We ran HSE03 on ZrIrCu(100) (space group Cmcm) (4.2-Å-thick slab) (remark: doubtful: it includes the strain energy of another functional's geometry) and found that its E_surf is 2.01 J/m^2. When Nb₅W₃(110) (space group P4/mmm) (6.8-Å-thick slab) is calculated with GGA-PBEsol, the E_surf is 2.86 J/m^2. When the (001) surface of LaIr4Ge6 (space group I-42m) (4.5 Å film) is calculated with GGA-PBEsol, the E_surf is 1.37 J/m^2. We ran GGA-PBEsol on ZrCuGaSe₃(010) (space group Cmcm) (13.4-Å-thick slab) and found that its E_surf is 0.17 J/m^2. We ran GGA-PBEsol on perovskite SrIrO₃(100) (5.6-Å-thick slab) and found that its E_surf is 1.08 J/m^2. When the (110) surface of La2ScAg (space group P4mm) (5.0 Å film) is calculated with WC (remark: doubtful: it includes the strain energy of another functional's geometry), the E_surf is 1.03 J/m^2. We ran optB88-vdW on the (100) surface of SrHfIr2Al (space group I-4m2) (8.5 Å film) (remark: doubtful: it includes the strain energy of another functional's geometry) and found that its E_surf is 1.66 J/m^2. We ran HSE on ordered Ga₀.₈Al₀.₂P₀.₂Sb₀.₈(112̄0) (space group R3m) (8.5-Å-thick slab) (remark: doubtful: it includes the strain energy of another functional's geometry) and found that its E_surf is 0.50 J/m^2.